{"formula": "dehydrated amorphous SiO2 surface exposing strained silicon atoms and bearing 1.4 free OH groups per square nanometer", "case": "N atom (bonded to 2 C and Zr; one of 2 alike) of intact adsorbed Zr(NMe2)4, surface coverage 0.69 nm⁻²", "xc": "r2SCAN ΔSCF on r2SCAN+rVV10 geometries", "remark": "not checked against measurements; one small patch, and a learned potential made the glass; the surface is metastable, as it has a lower form", "N 1s binding energy shift with respect to N bound to 2 C and one Zr in gas-phase TDMAZr [eV]": 1.52, "initial-state contribution to the N 1s core-level shift relative to N bonded to 2 C and Zr in gas-phase Zr(NMe2)4 [eV]": 2.14, "relaxation contribution to the N 1s BE shift relative to N bonded to 2 C and Zr in the free Zr(NMe2)4 molecule [eV]": -0.62}
{"formula": "transition state of the gas-phase ligand exchange CoCp2 + Al(CH3)3 → Co(CH3)Cp + Al(CH3)2Cp", "case": "doublet PES, step 1 of 2", "xc": "ωB97X-D3(BJ)", "remark": "spin-contaminated", "unsigned imaginary frequency ν_i [cm^-1]": 153, "Σq_Hirshfeld (atoms of reactant 1) [e]": 0.23, "α minus β electron population on the first reactant's atoms": 0.98}
{"formula": "6-atom Mo cluster on clean h-La2O3(0001)", "case": "most stable configuration found, no reaction with the surface", "xc": "r2SCAN+rVV10", "remark": "this method missed its lab check", "binding energy per atom relative to isolated adatoms (positive = bound) [eV]": 2.75, "energy required to detach a single atom from the cluster onto the bare surface as an isolated adatom [eV]": 3.81, "formation energy per metal atom (reference: bulk metal) [eV]": 2.43, "E_bind per atom, free-atom reference (positive = stable) [eV]": 3.56, "E_4 + E_2 − E_N (adsorbed clusters, N the total number of atoms) [eV]": 3.69, "E_3 + E_3 − E_N (adsorbed clusters, N the total number of atoms) [eV]": 3.70}
{"formula": "InP", "case": "Sr substitutional on In, BTE-RTA, T = 300 K, q = -1, n_def = 1e20 cm⁻³, carrier-phonon scattering not included", "xc": "PBEsol (partly with r2SCAN force constants) + T-matrix and Boltzmann transport", "remark": "the same calculation in r2SCAN missed its lab check on dopants that give free carriers; the defect's scattering is probably a little low", "frequency up to which the spectral thermal conductivity integrates to 50% of κ_lat [THz]": 1.5, "cutoff phonon mean free path for 50% accumulation of κ_lat [nm]": 160}